adsorbate-free α-Al<sub>2</sub>O<sub>3</sub>(0001), etch step CH3Cl(g) → CH3 (on 1 O) + Cl (on 1 Al), with the surface's O-Al and O-Al formed (CH3Cl breaking its C-Cl bond), A = 1.37 nm² per surface cell / r²SCAN+rVV10 (remark: not checked against measurements) / binding energy of the reactant on the surface before reaction (negative if bound) -0.96 eV / product energy with respect to the separated reactants -1.88 eV